First-principles data

| crystal | system | method | remark | A$_{iso}$(⁶⁹Ga) [MHz] | gallium-69 principal hyperfine value of least magnitude [MHz] | intermediate-magnitude ⁶⁹Ga A-tensor principal component [MHz] | largest-magnitude ⁶⁹Ga A-tensor principal component [MHz] |
|---|---|---|---|---|---|---|---|
| amorphous phase of In-Ga-Zn-O with 1:4:1 cation stoichiometry | Ga atom (neighbours O at 1.89, 1.90 and 1.90 Å; H at 1.88 Å; nearest metal Zn at 3.00 Å; 1.66 Å from the defect) with the most spin in its sphere at an O vacancy holding one H (charge 0; as H on metal; the missing O was bonded to 2 Ga and 1 Zn; nearest metals Ga at 1.7 Å, Ga at 2.0 Å, Zn at 2.2 Å, Ga at 3.3 Å and Ga at 3.3 Å) | r²SCAN | not checked against measurements; a learned potential made the glass; it may ionize in a larger cell; this method's Ga and In couplings were 30 to 70% too small in two measured radicals; the isotropic part lacks core polarization; this form is never the stable one in HSE06 | 2498 | 2451 | 2457 | 2586 |
| non-crystalline In-Ga oxide of metal composition In:Ga = 1:5 | Ga atom (neighbours O at 1.84, 1.86, 1.87 and 1.88 Å; nearest metal Ga at 3.09 Å; 3.85 Å from the defect) at an O vacancy (charge +1; the missing O was bonded to 3 Ga; nearest metals Ga at 1.7 Å, Ga at 2.7 Å, Ga at 2.7 Å, Ga at 3.2 Å and Ga at 3.3 Å) | LAK on r2SCAN geometries | not checked against measurements; a learned potential made the glass; the isotropic part lacks core polarization; this form is never the stable one in HSE06 | 34.4 | 33.2 | 34.0 | 36.1 |
| glassy Ga$_{2}$O$_{3}$ | Ga atom (neighbours O at 1.85, 1.85, 1.88 and 1.89 Å; nearest metal Ga at 2.97 Å; 5.01 Å from the defect) at an O vacancy holding one H (charge 0; as H on metal; the missing O was bonded to 3 Ga; nearest metals Ga at 1.7 Å, Ga at 1.9 Å, Ga at 2.5 Å, Ga at 3.3 Å and Ga at 3.3 Å) | r²SCAN | not checked against measurements; a learned potential made the glass; this method's Ga and In couplings were 30 to 70% too small in two measured radicals; the isotropic part lacks core polarization; this form is never the stable one in HSE06 | 122 | 118 | 119 | 129 |
| reduced-density amorphous InGaZnO$_{4}$ (ρ = 4.75 g cm⁻³) | Ga atom (neighbours O at 1.81, 1.83 and 1.83 Å; nearest metal In at 3.02 Å; 2.05 Å from the defect) at an O vacancy (charge +1; the missing O was bonded to 2 In, 1 Ga and 1 Zn; nearest metals Ga at 2.1 Å, In at 2.1 Å, Zn at 2.6 Å, In at 2.6 Å and Zn at 3.5 Å) | LAK on r2SCAN geometries | not checked against measurements; a learned potential made the glass; the isotropic part lacks core polarization; this form is never the stable one in HSE06 | 598 | 565 | 567 | 662 |
| amorphous In-Ga-Zn oxide (In:Ga:Zn = 1:3:6) | Ga atom (neighbours O at 1.87, 1.88 and 1.97 Å; nearest metal Ga at 2.63 Å; 1.12 Å from the defect) with the most spin in its sphere at an O vacancy (charge +1; the missing O was bonded to 2 Ga and 1 Zn; nearest metals Ga at 1.1 Å, Ga at 2.1 Å, Zn at 2.4 Å, Zn at 3.1 Å and Zn at 3.6 Å) | LAK on r2SCAN geometries | not checked against measurements; a learned potential made the glass; the isotropic part lacks core polarization; this form is never the stable one in HSE06 | 929 | 862 | 868 | 1059 |
| non-crystalline In-Ga oxide of metal composition In:Ga = 1:2 | Ga atom (neighbours O at 1.85, 1.86, 1.87 and 1.87 Å; nearest metal Ga at 3.03 Å; 3.97 Å from the defect) at an O vacancy (charge +1; the missing O was bonded to 4 Ga; nearest metals Ga at 1.9 Å, Ga at 2.3 Å, Ga at 2.3 Å, Ga at 2.4 Å and Ga at 3.2 Å) | LAK on r2SCAN geometries | not checked against measurements; a learned potential made the glass; the isotropic part lacks core polarization; this form is never the stable one in HSE06 | 37.8 | 35.1 | 35.6 | 42.6 |
| non-crystalline Ga-Zn oxide of metal composition Ga:Zn = 5:1 | Ga atom (neighbours O at 1.82, 1.85 and 1.86 Å; H at 1.67 Å; nearest metal Ga at 3.07 Å; 1.67 Å from the defect) at an O vacancy holding one H (charge 0; as H on metal; the missing O was bonded to 3 Ga; nearest metals Ga at 1.8 Å, Ga at 1.9 Å, Ga at 2.8 Å, Ga at 2.9 Å and Zn at 3.4 Å) | r²SCAN | not checked against measurements; a learned potential made the glass; the structure isn't a minimum in HSE06; this method's Ga and In couplings were 30 to 70% too small in two measured radicals; the isotropic part lacks core polarization; this form is never the stable one in HSE06 | 365 | 341 | 343 | 412 |
| non-crystalline Ga-Zn oxide of metal composition Ga:Zn = 2:1 | Ga atom (neighbours O at 1.82, 1.86 and 1.94 Å; nearest metal Zn at 2.96 Å; 1.9 Å from the defect) with the most spin in its sphere at an O vacancy (charge +1; the missing O was bonded to 2 Ga and 1 Zn; nearest metals Ga at 1.9 Å, Zn at 2.0 Å, Ga at 2.2 Å, Ga at 3.2 Å and Ga at 3.5 Å) | r²SCAN | not checked against measurements; a learned potential made the glass; this method's Ga and In couplings were 30 to 70% too small in two measured radicals; the isotropic part lacks core polarization; this form is never the stable one in HSE06 | 2748 | 2670 | 2672 | 2902 |
| amorphous In-Ga oxide (In:Ga = 1:1) | Ga atom (neighbours O at 1.83, 1.84, 1.87 and 1.90 Å; H at 1.92 Å; nearest metal Ga at 3.06 Å; 1.92 Å from the defect) at interstitial H (charge 0; as H on metal; nearest metals Ga at 1.9 Å, Ga at 2.5 Å, In at 2.7 Å, Ga at 2.7 Å and In at 2.7 Å) | r²SCAN | a learned potential made the glass; this method's Ga and In couplings were 30 to 70% too small in two measured radicals; the isotropic part lacks core polarization; this form is never the stable one in HSE06 | -189 | -173 | -194 | -200 |
| non-crystalline Ga-Zn oxide of metal composition Ga:Zn = 1:1 | Ga atom (neighbours O at 1.81, 1.83, 1.85 and 1.86 Å; nearest metal Zn at 3.05 Å; 4.11 Å from the defect) at an O vacancy (charge +1; the missing O was bonded to 2 Ga and 1 Zn; nearest metals Ga at 1.9 Å, Zn at 2.2 Å, Ga at 2.9 Å, Ga at 3.0 Å and Ga at 3.6 Å) | r²SCAN | not checked against measurements; a learned potential made the glass; this method's Ga and In couplings were 30 to 70% too small in two measured radicals; the isotropic part lacks core polarization; this form is never the stable one in HSE06 | -24.4 | -23.3 | -24.6 | -25.2 |
| amorphous phase of In-Ga-Zn-O with 1:3:2 cation stoichiometry | Ga atom (neighbours O at 1.81, 1.83, 1.87 and 1.90 Å; nearest metal Zn at 3.04 Å; 4.14 Å from the defect) at an O vacancy (charge +1; the missing O was bonded to 1 In, 1 Ga and 1 Zn; nearest metals Ga at 1.7 Å, Zn at 2.0 Å, In at 2.5 Å, Ga at 3.1 Å and In at 3.4 Å) | LAK on r2SCAN geometries | not checked against measurements; a learned potential made the glass; the isotropic part lacks core polarization; this form is never the stable one in HSE06 | 52.1 | 47.7 | 47.9 | 60.7 |
| amorphous In-Ga-Zn oxide (In:Ga:Zn = 2:1:1) | Ga atom (neighbours O at 1.84, 1.86, 1.87 and 1.89 Å; nearest metal In at 3.06 Å; 2.47 Å from the defect) at interstitial H (charge 0; as H on metal; nearest metals In at 1.9 Å, Ga at 2.5 Å, In at 3.0 Å, Zn at 3.2 Å and In at 3.3 Å) | HSE06 on r2SCAN geometries | a learned potential made the glass; the structure isn't a minimum in HSE06; this method's Ga and In couplings were 30 to 70% too small in two measured radicals; the isotropic part lacks core polarization; this form is never the stable one in HSE06 | -35.3 | -34.3 | -35.0 | -36.5 |
| amorphous phase of In-Ga-Zn-O with 3:2:1 cation stoichiometry | Ga atom (neighbours O at 1.82, 1.87, 1.88 and 1.90 Å; nearest metal Zn at 2.99 Å; 2.31 Å from the defect) at an O vacancy (charge +1; the missing O was bonded to 2 In and 2 Ga; nearest metals In at 2.1 Å, Ga at 2.3 Å, In at 2.3 Å, Ga at 2.4 Å and In at 3.0 Å) | HSE06 on r2SCAN geometries | not checked against measurements; a learned potential made the glass; it may ionize in a larger cell; this method's Ga and In couplings were 30 to 70% too small in two measured radicals; the isotropic part lacks core polarization; this form is never the stable one in HSE06 | 104 | 100 | 101 | 112 |
| amorphous phase of In-Ga-Zn-O with 1:1:2 cation stoichiometry | Ga atom (neighbours O at 1.82, 1.85, 1.85 and 1.86 Å; nearest metal Ga at 3.06 Å; 2.46 Å from the defect) at interstitial H (charge 0; as H on metal; nearest metals Zn at 1.7 Å, Ga at 2.0 Å, Zn at 2.3 Å, Ga at 2.5 Å and Ga at 3.4 Å) | HSE06 on r2SCAN geometries | a learned potential made the glass; the structure isn't a minimum in HSE06; this method's Ga and In couplings were 30 to 70% too small in two measured radicals; the isotropic part lacks core polarization; this form is never the stable one in HSE06 | -33.1 | -32.7 | -32.9 | -33.6 |
| non-crystalline Ga-Zn oxide of metal composition Ga:Zn = 1:5 | Ga atom (neighbours O at 1.83, 1.85 and 1.87 Å; nearest metal Zn at 2.68 Å; 1.53 Å from the defect) with the most spin in its sphere at an O vacancy (charge +1; the missing O was bonded to 1 Ga and 3 Zn; nearest metals Ga at 1.5 Å, Zn at 1.9 Å, Zn at 2.2 Å, Zn at 2.3 Å and Zn at 3.4 Å) | LAK on r2SCAN geometries | not checked against measurements; a learned potential made the glass; the isotropic part lacks core polarization; this form is never the stable one in HSE06 | 1070 | 996 | 1001 | 1213 |
| amorphous In-Ga-Zn oxide (In:Ga:Zn = 2:1:2) | Ga atom (neighbours O at 1.81, 1.81 and 1.89 Å; nearest metal Zn at 3.01 Å; 1.77 Å from the defect) with the most spin in its sphere at an O vacancy (charge +1; the missing O was bonded to 1 In, 1 Ga and 1 Zn; nearest metals Ga at 1.8 Å, Zn at 1.9 Å, In at 2.4 Å, Zn at 3.3 Å and Zn at 3.4 Å) | HSE06 on r2SCAN geometries | not checked against measurements; a learned potential made the glass; this method's Ga and In couplings were 30 to 70% too small in two measured radicals; the isotropic part lacks core polarization; this form is never the stable one in HSE06 | 758 | 704 | 708 | 860 |
| amorphous phase of In-Ga-Zn-O with 1:2:1 cation stoichiometry | Ga atom (neighbours O at 1.82, 1.89, 1.90 and 1.92 Å; nearest metal Zn at 3.03 Å; 4.65 Å from the defect) at an O vacancy (charge +1; the missing O was bonded to 2 Ga and 1 Zn; nearest metals Ga at 1.6 Å, Zn at 2.6 Å, Ga at 2.7 Å, Ga at 2.9 Å and Ga at 3.1 Å) | HSE06 on r2SCAN geometries | not checked against measurements; a learned potential made the glass; this method's Ga and In couplings were 30 to 70% too small in two measured radicals; the isotropic part lacks core polarization; this form is never the stable one in HSE06 | 91.0 | 87.0 | 88.0 | 98.0 |